DFT results

[r2SCAN] 3R-MoSeS (space group R3m): temperature coefficient of the conduction band edge at 300 K (fixed lattice) = -0.19 meV/K, ZPR_c at fixed lattice constants = -32 meV, conduction band edge shift at 300 K (fixed lattice) = -68 meV
[r2SCAN] calcite-type AlBO3 (space group R-3c, #167): temperature coefficient of the conduction band edge at 300 K (fixed lattice) = -0.19 meV/K, ZPR_c at fixed lattice constants = -352 meV, conduction band edge shift at 300 K (fixed lattice) = -370 meV
[r2SCAN] Zr3GeO8 (space group I-42m, #121): temperature coefficient of the conduction band edge at 300 K (fixed lattice) = -0.35 meV/K, ZPR_c at fixed lattice constants = -246 meV, conduction band edge shift at 300 K (fixed lattice) = -299 meV
[r2SCAN] TiO2-II: temperature coefficient of the conduction band edge at 300 K (fixed lattice) = -0.20 meV/K, ZPR_c at fixed lattice constants = -263 meV, conduction band edge shift at 300 K (fixed lattice) = -286 meV
[r2SCAN] Ga4GeSb2Se (space group I-42m, #121): temperature coefficient of the conduction band edge at 300 K (fixed lattice) = -0.05 meV/K, ZPR_c at fixed lattice constants = -8 meV, conduction band edge shift at 300 K (fixed lattice) = -19 meV
[r2SCAN] ferroelectric orthorhombic HfO2: temperature coefficient of the conduction band edge at 300 K (fixed lattice) = -0.32 meV/K, ZPR_c at fixed lattice constants = -255 meV, conduction band edge shift at 300 K (fixed lattice) = -306 meV
[r2SCAN] gallium aluminum arsenide GaAl3As4 (space group P-43m, #215): temperature coefficient of the conduction band edge at 300 K (fixed lattice) = -0.13 meV/K, ZPR_c at fixed lattice constants = -24 meV, conduction band edge shift at 300 K (fixed lattice) = -51 meV
[r2SCAN] orthorhombic SrZrO3 (space group Pnma, #62): temperature coefficient of the conduction band edge at 300 K (fixed lattice) = -0.02 meV/K, ZPR_c at fixed lattice constants = -169 meV, conduction band edge shift at 300 K (fixed lattice) = -165 meV
[r2SCAN] β-ZnP2 (space group P21/c, #14): slope of the VB edge energy vs. temperature at T = 300 K in a fixed cell = 0.11 meV/K, fixed-lattice zero-point renormalisation of the valence band edge = 26 meV, VBM renormalization at 300 K without thermal expansion = 46 meV
[r2SCAN] Ge4SeS3 (space group P-1, #2): temperature coefficient of the conduction band edge at 300 K (fixed lattice) = -0.18 meV/K, ZPR_c at fixed lattice constants = -34 meV, conduction band edge shift at 300 K (fixed lattice) = -71 meV
[r2SCAN] magnesium cadmium selenide MgCdSe2 (space group R3m, #160): slope of the VB edge energy vs. temperature at T = 300 K in a fixed cell = 0.33 meV/K, fixed-lattice zero-point renormalisation of the valence band edge = 54 meV, VBM renormalization at 300 K without thermal expansion = 130 meV
[r2SCAN] Cu2ZnSiS4 (space group Pc, #7): slope of the VB edge energy vs. temperature at T = 300 K in a fixed cell = 0.04 meV/K, fixed-lattice zero-point renormalisation of the valence band edge = 34 meV, VBM renormalization at 300 K without thermal expansion = 36 meV
[r2SCAN] HfZrO4 (space group P-1): slope of the VB edge energy vs. temperature at T = 300 K in a fixed cell = 0.34 meV/K, fixed-lattice zero-point renormalisation of the valence band edge = 266 meV, VBM renormalization at 300 K without thermal expansion = 322 meV
[r2SCAN] Cu2CdGeS4 (space group I-42m, #121): slope of the VB edge energy vs. temperature at T = 300 K in a fixed cell = 0.00 meV/K, fixed-lattice zero-point renormalisation of the valence band edge = 18 meV, VBM renormalization at 300 K without thermal expansion = 14 meV
[r2SCAN] strontium titanium oxide Sr6TiO8 (space group Fm-3m, #225): temperature coefficient of the conduction band edge at 300 K (fixed lattice) = -0.36 meV/K, ZPR_c at fixed lattice constants = -267 meV, conduction band edge shift at 300 K (fixed lattice) = -307 meV
[r2SCAN] ZnSiAsP (space group I212121, #24): temperature coefficient of the conduction band edge at 300 K (fixed lattice) = -0.18 meV/K, ZPR_c at fixed lattice constants = -39 meV, conduction band edge shift at 300 K (fixed lattice) = -74 meV
[r2SCAN] magnesium scandium telluride MgSc2Te4 (space group Fd-3m, #227): slope of the VB edge energy vs. temperature at T = 300 K in a fixed cell = 0.13 meV/K, fixed-lattice zero-point renormalisation of the valence band edge = 26 meV, VBM renormalization at 300 K without thermal expansion = 55 meV
[r2SCAN] α-P3N5 (space group C2/c, #15): slope of the VB edge energy vs. temperature at T = 300 K in a fixed cell = 0.16 meV/K, fixed-lattice zero-point renormalisation of the valence band edge = 222 meV, VBM renormalization at 300 K without thermal expansion = 243 meV
[r2SCAN] α-Li2O: temperature coefficient of the conduction band edge at 300 K (fixed lattice) = -0.12 meV/K, ZPR_c at fixed lattice constants = -220 meV, conduction band edge shift at 300 K (fixed lattice) = -229 meV
[r2SCAN] gallium aluminum phosphide GaAlP2 (space group R3m, #160): slope of the VB edge energy vs. temperature at T = 300 K in a fixed cell = 0.18 meV/K, fixed-lattice zero-point renormalisation of the valence band edge = 43 meV, VBM renormalization at 300 K without thermal expansion = 78 meV
[r2SCAN] delafossite AgGaO2 (space group R-3m, #166): slope of the VB edge energy vs. temperature at T = 300 K in a fixed cell = 0.02 meV/K, fixed-lattice zero-point renormalisation of the valence band edge = 91 meV, VBM renormalization at 300 K without thermal expansion = 82 meV
[r2SCAN] molybdenum oxide MoO3 (space group Pna21, #33): temperature coefficient of the conduction band edge at 300 K (fixed lattice) = -0.11 meV/K, ZPR_c at fixed lattice constants = -205 meV, conduction band edge shift at 300 K (fixed lattice) = -224 meV
[r2SCAN] wurtzite GaAs: slope of the VB edge energy vs. temperature at T = 300 K in a fixed cell = 0.12 meV/K, fixed-lattice zero-point renormalisation of the valence band edge = 18 meV, VBM renormalization at 300 K without thermal expansion = 43 meV
[r2SCAN] indium aluminum antimonide InAlSb2 (space group I-42d, #122): slope of the VB edge energy vs. temperature at T = 300 K in a fixed cell = 0.15 meV/K, fixed-lattice zero-point renormalisation of the valence band edge = 17 meV, VBM renormalization at 300 K without thermal expansion = 52 meV
[r2SCAN] zinc titanium oxide ZnTiO3 (space group Cmc21, #36): slope of the VB edge energy vs. temperature at T = 300 K in a fixed cell = 0.32 meV/K, fixed-lattice zero-point renormalisation of the valence band edge = 261 meV, VBM renormalization at 300 K without thermal expansion = 313 meV
[r2SCAN] Al5C3N (space group P63/mmc, #194): slope of the VB edge energy vs. temperature at T = 300 K in a fixed cell = 0.19 meV/K, fixed-lattice zero-point renormalisation of the valence band edge = 152 meV, VBM renormalization at 300 K without thermal expansion = 182 meV
[r2SCAN] barium titanium oxide BaTiO3 (space group Amm2, #38): temperature coefficient of the conduction band edge at 300 K (fixed lattice) = 0.00 meV/K, ZPR_c at fixed lattice constants = -176 meV, conduction band edge shift at 300 K (fixed lattice) = -162 meV
[r2SCAN] alpha-GeSe (space group Pnma, #62): temperature coefficient of the conduction band edge at 300 K (fixed lattice) = -0.11 meV/K, ZPR_c at fixed lattice constants = -22 meV, conduction band edge shift at 300 K (fixed lattice) = -45 meV
[r2SCAN] corundum-type In2O3 (space group R-3c, #167): slope of the VB edge energy vs. temperature at T = 300 K in a fixed cell = 0.34 meV/K, fixed-lattice zero-point renormalisation of the valence band edge = 228 meV, VBM renormalization at 300 K without thermal expansion = 285 meV